First-principles data

surface reaction WF6_ad → WF5_ad + F_ad on Si-terminated WSi2(112) (tetragonal phase) in the presence of 18.5 coadsorbed W per nm², simulation cell of 1.24 nm² in the surface plane by harmonic transition-state theory on rev-vdW-DF2 (remark: this method missed its lab check on clean surfaces' barriers; an adsorbed state may be short-lived; it may split as it lands; the layer is metastable; only an estimate, as no saddle converged; may be too fast, as any rise to the separated fragments isn't counted) → log10 k_f(200 °C) in s⁻¹ 12.5, log10 k_f(300 °C) in s⁻¹ 12.5, log10 k_f(400 °C) in s⁻¹ 12.6
the reaction SiI2N(CH3)2* → N(CH3)2* + SiI2* on Si/Ti-terminated Ti5Si3(0001) by harmonic transition-state theory on optB88-vdW//rev-vdW-DF2 (remark: the same calculation in rev-vdW-DF2 missed its lab check on barriers; the program warned about an electronic state) → log10 k_f(200 °C) in s⁻¹ 1.2, log10 k_f(300 °C) in s⁻¹ 3.5, log10 k_f(400 °C) in s⁻¹ 5.0, log10 k_b (s⁻¹ per site, unit coverages) at 300 °C 1.4
C2H6(ads) → 2 CH3(ads) on Pt(111) by harmonic transition-state theory on RPBE//rev-vdW-DF2 (remark: the reactant is unbound in this method, so this means little) → log10 k_f(200 °C) in s⁻¹ -15.7, log10 k_f(300 °C) in s⁻¹ -10.9, log10 k_f(400 °C) in s⁻¹ -7.6
transfer of one hydrogen atom from (CH3)3CNH2* to the surface, leaving CH3C(CH2)(CH3)NH2*, on Ru(0001) initially covered with 1.9 Cp rings/nm², simulation cell of 1.59 nm² in the surface plane by harmonic transition-state theory on RPBE//rev-vdW-DF2 (remark: may be too fast, as any rise to the separated fragments isn't counted; the reactant is unbound in this method, so this means little) → log10 k_f(200 °C) in s⁻¹ 3.1, log10 k_f(300 °C) in s⁻¹ 4.7, log10 k_f(400 °C) in s⁻¹ 5.8
reaction Rh(C2H4)2(Cp)* → Rh(C2H4)(Cp)* + C2H4* on Rh(111) precovered with 12.7 H per nm², simulation cell of 1.57 nm² in the surface plane by harmonic transition-state theory on r²SCAN+rVV10//rev-vdW-DF2 (remark: the same calculation in rev-vdW-DF2 missed its lab check on clean surfaces' barriers; only an estimate, as no saddle converged; the slab's lower magnetic state isn't used; may be too fast, as any rise to the separated fragments isn't counted) → log10 k_f(200 °C) in s⁻¹ 0.7, log10 k_f(300 °C) in s⁻¹ 3.2, log10 k_f(400 °C) in s⁻¹ 4.9
Si3H8* → SiH3SiHSiH3* + H* on Co/Si-terminated CoSi(100) with 2.6 acac per nm², 1.56 nm² cell, acac: acetylacetonate by harmonic transition-state theory on optB88-vdW//rev-vdW-DF2 (remark: the same calculation in rev-vdW-DF2 missed its lab check on clean surfaces' barriers; an adsorbate has partly split; it may split as it lands) → log10 k_f(200 °C) in s⁻¹ 10.8, log10 k_f(300 °C) in s⁻¹ 11.2, log10 k_f(400 °C) in s⁻¹ 11.6
reaction IrCl3* → IrCl2* + Cl* on Si-terminated IrSi(011) (axes b < a < c) precovered with 19.1 Ir per nm², simulation cell of 1.57 nm² in the surface plane by harmonic transition-state theory on optB88-vdW//rev-vdW-DF2 (remark: the same calculation in rev-vdW-DF2 missed its lab check on clean surfaces' barriers; the surface itself rearranges; an adsorbed state may be short-lived; it may split as it lands; may be too fast, as any rise to the separated fragments isn't counted) → log10 k_f(200 °C) in s⁻¹ 11.1, log10 k_f(300 °C) in s⁻¹ 11.4, log10 k_f(400 °C) in s⁻¹ 11.5
AlCl3* → AlCl2* + Cl* on Al/Sc-terminated Al3Sc(111) with 2.5 Me-amd per nm², 2.03 nm² cell, Me-amd: N,N'-dimethylacetamidinate by harmonic transition-state theory on rev-vdW-DF2 (remark: this method missed its lab check on clean surfaces' barriers; the layer rearranges into a higher form than its reference, and a lower one may exist; the saddle has no imaginary mode on a rigid slab; may be too fast, as any rise to the separated fragments isn't counted) → log10 k_f(200 °C) in s⁻¹ 8.4, log10 k_f(300 °C) in s⁻¹ 9.2, log10 k_f(400 °C) in s⁻¹ 9.7
the reaction Ir(CH2CHCH2)(CO)3* → Ir(CH2CHCH)(CO)3* + H* on Ir(211) precovered with 2.2 CH2CHCH2 per nm², 1.82 nm² cell by harmonic transition-state theory on optB88-vdW//rev-vdW-DF2 (remark: the same calculation in rev-vdW-DF2 missed its lab check on clean surfaces' barriers; it may split as it lands; may be too fast, as any rise to the separated fragments isn't counted) → log10 k_f(200 °C) in s⁻¹ 6.8, log10 k_f(300 °C) in s⁻¹ 7.8, log10 k_f(400 °C) in s⁻¹ 8.6
reaction Ni(CH2CHCH2)(Cp)* → Ni(CH2CHCH2)* + (Cp)* on Si-terminated NiSi2(111) precovered with 15.6 Ni per nm², simulation cell of 1.15 nm² in the surface plane by harmonic transition-state theory on optB88-vdW//rev-vdW-DF2 (remark: the same calculation in rev-vdW-DF2 missed its lab check on clean surfaces' barriers; close to its periodic image, so may depend on the cell's size; may be too fast, as any rise to the separated fragments isn't counted) → log10 k_f(200 °C) in s⁻¹ 12.2, log10 k_f(300 °C) in s⁻¹ 12.4, log10 k_f(400 °C) in s⁻¹ 12.6, log10 of the fraction of gas-phase collisions with the surface that lead to reaction at 300 °C 0.0
elementary step RhCl(CO)2* → RhCl(CO)* + CO* on RhAl(110) (Al/Rh termination) precovered with 5.9 CH3 per nm², simulation cell of 1.01 nm² in the surface plane by harmonic transition-state theory on RPBE//rev-vdW-DF2 (remark: it may split as it lands; may be too fast, as any rise to the separated fragments isn't counted) → log10 k_f(200 °C) in s⁻¹ 8.6, log10 k_f(300 °C) in s⁻¹ 9.3, log10 k_f(400 °C) in s⁻¹ 9.8
reaction Ti(CH3)2Cp2* → Ti(cyclo[CCHCHCHCH])(CH3)2(Cp)* + H* on Si-terminated C54-TiSi2(111) precovered with 7.7 CH3 per nm², simulation cell of 1.82 nm² in the surface plane by harmonic transition-state theory on r²SCAN+rVV10//rev-vdW-DF2 (remark: the same calculation in rev-vdW-DF2 missed its lab check on clean surfaces' barriers; the surface itself rearranges; may be too fast, as any rise to the separated fragments isn't counted) → log10 k_f(200 °C) in s⁻¹ -14.8, log10 k_f(300 °C) in s⁻¹ -10.0, log10 k_f(400 °C) in s⁻¹ -6.7, decadic logarithm of the reactive sticking coefficient at 300 °C in the absence of blocking by the layer -22.3
the reaction CH2NCH* → CH2NC* + H* on Al/Cu-terminated η2-CuAl(001) (axes b < c < a) by harmonic transition-state theory on r²SCAN+rVV10//rev-vdW-DF2 (remark: the same calculation in rev-vdW-DF2 missed its lab check on barriers) → log10 k_f(200 °C) in s⁻¹ -1.5, log10 k_f(300 °C) in s⁻¹ 1.2, log10 k_f(400 °C) in s⁻¹ 3.1, log10 k_b (s⁻¹ per site, unit coverages) at 300 °C 6.8
reaction Al(C2H5)(hfac)* → Al(C2H5)* + hfac* on Al/Cu-terminated θ-CuAl2(101), hfac: hexafluoroacetylacetonate by harmonic transition-state theory on r²SCAN+rVV10//rev-vdW-DF2 (remark: the same calculation in rev-vdW-DF2 missed its lab check on barriers; the surface itself rearranges) → log10 k_f(200 °C) in s⁻¹ -1.0, log10 k_f(300 °C) in s⁻¹ 1.5, log10 k_f(400 °C) in s⁻¹ 3.3, log10 k_b (s⁻¹ per site, unit coverages) at 300 °C 8.2
reaction SiCl4* → SiCl3* + Cl* on Si-terminated CoSi2(111) precovered with 3.4 acac per nm², 1.49 nm² cell, acac: acetylacetonate by harmonic transition-state theory on optB88-vdW//rev-vdW-DF2 (remark: the same calculation in rev-vdW-DF2 missed its lab check on clean surfaces' barriers; the surface itself rearranges; the layer rearranges into a lower form than its reference; the layer has a lower arrangement that the search missed; the barrier may be too high, as the path starts above the reactants' lowest state; counts from the reactant's rearranged layer; the top may be too high, as its layer is in a higher form than the reactant's; the barrier may be too low, as DFT didn't follow the whole path; may be too fast, as any rise to the separated fragments isn't counted) → log10 k_f(200 °C) in s⁻¹ 7.0, log10 k_f(300 °C) in s⁻¹ 8.1, log10 k_f(400 °C) in s⁻¹ 8.9
reaction Al(C2H5)(Cp)* → Al(C2H5)* + (Cp)* on Al-terminated D023-ZrAl3(110) by harmonic transition-state theory on rev-vdW-DF2 (remark: this method missed its lab check on barriers; no saddle, as the path falls straight to the products) → log10 k_f(200 °C) in s⁻¹ 13.0, log10 k_f(300 °C) in s⁻¹ 13.1, log10 k_f(400 °C) in s⁻¹ 13.1, log10 k_b (s⁻¹ per site, unit coverages) at 300 °C 10.2
reaction Zr(CH3)2Cp2* → Zr(CH3)Cp2* + CH3* on Si-terminated ZrSi2(021) (axes c < a < b) by harmonic transition-state theory on rev-vdW-DF2 (remark: this method missed its lab check on barriers; the saddle is mainly another motion than the bond's breaking) → log10 k_f(200 °C) in s⁻¹ 6.2, log10 k_f(300 °C) in s⁻¹ 7.4, log10 k_f(400 °C) in s⁻¹ 8.2, log10 k_b (s⁻¹ per site, unit coverages) at 300 °C -2.7, log10 of the fraction of gas-phase collisions with the surface that lead to reaction at 300 °C -1.0
the reaction CH3C(CH3)N* → CH3CCH3* + N* on Al-terminated Ni2Al3(10-11) by harmonic transition-state theory on optB88-vdW//rev-vdW-DF2 (remark: the same calculation in rev-vdW-DF2 missed its lab check on barriers) → log10 k_f(200 °C) in s⁻¹ 6.6, log10 k_f(300 °C) in s⁻¹ 7.9, log10 k_f(400 °C) in s⁻¹ 8.8, log10 k_b (s⁻¹ per site, unit coverages) at 300 °C -0.6
Al(CH3CH(CH2)CH3)2* dissociation to Al(CH3CH(CH2)CH3)* + CH3CH(CH2)CH3* on the mixed Al/Ru termination of RuAl(110) by harmonic transition-state theory on r²SCAN+rVV10//rev-vdW-DF2 (remark: the same calculation in rev-vdW-DF2 missed its lab check on barriers; the slab's lower magnetic state isn't used) → log10 k_f(200 °C) in s⁻¹ 10.4, log10 k_f(300 °C) in s⁻¹ 10.7, log10 k_f(400 °C) in s⁻¹ 11.0, log10 k_b (s⁻¹ per site, unit coverages) at 300 °C 6.8
reaction CpH* → (Cp)* + H* on Mo/Si-terminated tetragonal MoSi2(110) by harmonic transition-state theory on optB88-vdW//rev-vdW-DF2 (remark: the same calculation in rev-vdW-DF2 missed its lab check on barriers; the barrier may be too low, as DFT didn't follow the whole path) → log10 k_f(200 °C) in s⁻¹ 3.3, log10 k_f(300 °C) in s⁻¹ 5.2, log10 k_f(400 °C) in s⁻¹ 6.5, log10 k_b (s⁻¹ per site, unit coverages) at 300 °C 7.0, log10 of the fraction of gas-phase collisions with the surface that lead to reaction at 300 °C 0.0
the reaction HCl* → Cl* + H* on Si-terminated TaSi2(10-12) precovered with 5.2 Cl per nm², 1.53 nm² cell by harmonic transition-state theory on optB88-vdW//rev-vdW-DF2 (remark: the same calculation in rev-vdW-DF2 missed its lab check on clean surfaces' barriers) → log10 k_f(200 °C) in s⁻¹ 9.7, log10 k_f(300 °C) in s⁻¹ 10.1, log10 k_f(400 °C) in s⁻¹ 10.4, log10 k_b (s⁻¹ per site, unit coverages) at 300 °C 0.0
reaction Ni(CH2CHCH2)(Cp)* + H* → Ni(CH2CHCH2)* + CpH* on Al/Ni-terminated NiAl(110) precovered with 10.7 H per nm², simulation cell of 0.94 nm² in the surface plane by harmonic transition-state theory on optB88-vdW//rev-vdW-DF2 (remark: the same calculation in rev-vdW-DF2 missed its lab check on clean surfaces' barriers; the layer rearranges into a higher form than its reference, and a lower one may exist; the path may rise further; only an estimate, as no saddle converged; may be too fast, as any rise to the separated fragments isn't counted) → log10 of the site-normalized forward rate constant in s⁻¹ at unit coverages, 200 °C -0.1, log10 of the site-normalized forward rate constant in s⁻¹ at unit coverages, 300 °C 2.0, log10 of the site-normalized forward rate constant in s⁻¹ at unit coverages, 400 °C 3.6
SiHCl* dissociation to SiH* and Cl* on NiSi(010) with mixed Ni/Si termination (indexed with b < a < c) by harmonic transition-state theory on r²SCAN+rVV10//rev-vdW-DF2 (remark: the same calculation in rev-vdW-DF2 missed its lab check on barriers; the saddle is mainly another motion than the bond's breaking) → log10 k_f(200 °C) in s⁻¹ 6.9, log10 k_f(300 °C) in s⁻¹ 8.0, log10 k_f(400 °C) in s⁻¹ 8.7, log10 k_b (s⁻¹ per site, unit coverages) at 300 °C 6.5
TaN(10-11) surface reaction HCHO* → CH2* + O* (ε phase, N-terminated slab) by harmonic transition-state theory on RPBE//rev-vdW-DF2 → log10 k_f(200 °C) in s⁻¹ 4.6, log10 k_f(300 °C) in s⁻¹ 6.2, log10 k_f(400 °C) in s⁻¹ 7.2, log10 k_b (s⁻¹ per site, unit coverages) at 300 °C -7.3, log10 of the fraction of gas-phase collisions with the surface that lead to reaction at 300 °C 0.0